Rh5Cd (P4/mmm), -1.2% [110] uniaxial strain / PET-OMAD-S (machine-learned potential) (remark: without LO-TO splitting) / highest-frequency Γ mode without LO–TO splitting: 237 1/cm
Ti2NbAl5 (Pmm2) / MACE-MPA-0 (machine-learned potential) / volume per atom: 16.1 Å^3/atom